At the PBEsol level, hexagonal Mn3Ge (P63/mmc) (+2.4% biaxial strain in the (0001) plane) shows a magnetization M of 1.13 Bohr magnetons per atom. When unstrained Mn3Ge (D0_22, I4/mmm) is measured, the saturation moment per atom is 0.23 μB (298 K, composition Mn3.4Ge). At the r2SCAN level, Gd2B (R-3m) shows a magnetization M of 5.36 Bohr magnetons per atom. At the HSE06 level, F5MoNa2 (P4/mmm) (remark: not the ground state) shows a magnetization M of 0.38 Bohr magnetons per atom. At the PBEsol level, AuNiO2 (P6_3/mmc) shows a magnetization M of 0.21 Bohr magnetons per atom.